First-principles data

Task: estimate the r2SCAN result for Li1 O4 Pd2 (space group Imma).
Answer: E_f -0.88 eV per atom

Q: What does r2SCAN+rVV10 give for C7H6CoN4 (space group C2/c)?
A: The E_f is 0.05 eV per atom.

Task: estimate the r2SCAN+rVV10 result for RbAg2AsS4 (space group I-42m).
Answer: E_f -0.46 eV per atom

Task: estimate the r2SCAN result for Hf2 Rh3 Ti1 (space group Immm).
Answer: E_f -0.92 eV per atom

Q: What does r2SCAN+U give for Ce1 Cl6 K3 (space group R-3)?
A: The E_f is -2.42 eV per atom.

Task: estimate the r2SCAN result for Ca1 In1 Li1 N2 (space group P21/c).
Answer: E_f -0.61 eV per atom

Q: What does r2SCAN give for Cu2 O5 Se1 (space group C2/c)?
A: The E_f is -0.64 eV per atom.

Task: estimate the r2SCAN result for Co2 Fe8 Zn1 (space group C2/m).
Answer: E_f -0.06 eV per atom

Q: What does r2SCAN+rVV10 give for Cl2 Se2 Th1 (space group C2/m)?
A: The E_f is -1.89 eV per atom.

Q: What does r2SCAN give for NaPu4O12 (space group C2/m)?
A: The E_f is -2.63 eV per atom.

Task: estimate the r2SCAN result for Al1 Ge6 La2 (space group C2/m).
Answer: E_f -0.53 eV per atom

Task: estimate the r2SCAN result for Ir1 Pt5 Ti2 (space group Pbam).
Answer: E_f -0.90 eV per atom

Task: estimate the r2SCAN result for Ca2AgAtO6 (space group R3).
Answer: E_f -1.50 eV per atom

Q: What does r2SCAN+U give for Ni3 O24 P6 Sb2 Ti1 (space group R3)?
A: The E_f is -2.12 eV per atom.

Task: estimate the r2SCAN result for CaNiSi3 (space group I4mm).
Answer: E_f -0.49 eV per atom

Task: estimate the r2SCAN result for Hf3 In1 V8 (space group R3m).
Answer: E_f -0.01 eV per atom